Hf₄ZrC₄N (space group R3m, rhombohedral), Sn replacing Zr, 1 in 4 by r²SCAN => a 3.280 Å, unit-cell edge length c 40.16 Å, mean dopant–neighbour distance over the 6 closest atoms 2.338 Å, ΔV/V (per-atom volumes) 0.259 %
GaAl2As3 (space group Cmc21), (010) surface, 10.4 Å film by r²SCAN => conduction band minimum below the vacuum level 3.77 eV
NbGeAs (space group P4/nmm, tetragonal) by r2SCAN+D3(BJ) => near-Fermi-level density of states (DOS, window half-width ≈ 0.4 eV) 0.252 states/eV per atom
L12 CrPt3 (space group Pm-3m), (111) surface, 8.9 Å film by AM05 => WF 5.32 eV
In₂NP (space group P3m1, trigonal), Ge replacing In (site 2 of 6), 1 in 18 by HSE => calculated gap between the highest occupied and lowest unoccupied levels 0.000 eV
1T-TiS2 (space group P-3m1), Na substituting for Ti, 1 in 9 by DFT-LDA => calculated gap between the highest occupied and lowest unoccupied levels 0.000 eV
CoCrAs₂ (space group Pmn2₁, orthorhombic), (100) surface plane, 10.4 Å film by GGA-PBEsol => surface energy per unit area 1.65 J m-2
YPt₂In (space group P2₁/m, monoclinic), (100) surface plane, 10.5 Å film by WC (remark: doubtful) => near-Fermi-level density of states (DOS, window half-width ≈ 0.2 eV) 0.503 states/eV per atom
Hf₂ZrTi₃N₆ (space group Cm, monoclinic), Bi replacing Ti (site 3 of 3), 11.1% Bi by HSE (remark: doubtful: the cells may differ in a second way, such as a distortion that only some of them made, so their differences needn't come from the stated change) => near-Fermi-level density of states (DOS, window half-width ≈ 0.4 eV) 0.211 states/eV per atom
HfPt₃Se₆Te₂ (space group P3m1, trigonal), neutral antisite Pt on the Te sublattice (site 1 of 2), 36-atom cell, from the pure elements by r2SCAN+D3(BJ) => formation energy E_f 1.58 eV
Cu3Au-type Pt₃Sn by HISS => near-Fermi-level density of states (DOS, window half-width ≈ 0.4 eV) 0.234 states/eV per atom
Ag7Cu3 (space group Amm2) by EAM (force field) => K0 121 GPa